Q: What does PBEsol on HSE06 geometries give for a Se–vacancy defect pair (SeAs–VGa) in ZB AsGa (charge -1, spin 1/2, about Cs symmetry, nucleus: As with 4 Ga at 2.45 to 2.47 Å, 4.16 Å from the atom with the most spin, mean of 2 alike) (remark: probably depends on the cell's size; the isotropic part lacks core polarization; in a test radical the isotropic part was over 25% off the all-electron value)?
A: The isotropic ⁷⁵As hyperfine coupling a is 6.95 MHz and the axial ⁷⁵As hyperfine coupling b (A∥ = a + 2b) is 8.42 MHz.